{"compound": "La₈Cu₃O₁₆", "space_group": "P-1", "method": "DFT-r2SCAN", "nearest neighbours (Cu–O) [Å]": 1.80, "nearest neighbours (La–O) [Å]": 2.35}
{"compound": "Tl2RuW3O12", "space_group": "C2/m", "method": "DFT-r2SCAN", "calculated least direct gap [eV]": 0.39, "calculated band gap with spin-orbit coupling [eV]": 0.22}